{"compound": "tetragonal lanthanum zirconium tantalum oxide (LaZrTaO6)", "space_group": "P4_2nm", "method": "SevenNet-l3i5 (machine-learned potential)", "B0 [GPa]": 174}